Simulation summary

B3LYP-D4/C-PCM with no outer waters gives the water-solvated [Mg(C2H6O7P2)(H2O)4] complex (octahedral, singlet, ligand bound by 2 phosphoryl O, protonated at alcohol O and phosphoryl O ×2; ligand, in any protonation state: 1-hydroxyethane-1,1-diphosphonate) a shortest bond length from Mg to the ligand's phosphoryl O of 2.022 Å, a longest bond length from Mg to the ligand's phosphoryl O of 2.044 Å, a r_min(Mg–O_water) of 2.105 Å and a longest Mg–O(H2O) bond of 2.114 Å.